Calculated properties

Within DFT (r2SCAN), the carbon-magnesium pair (C_O–Mg_Si) in alpha-quartz silica (P3_221, #154) (charge state 0, C1 symmetry) (remark: the ground state's spin is unsure) is found to have a C-O bond distance at the defect site of 1.366 Å and a total spin magnetic moment of 2 μB.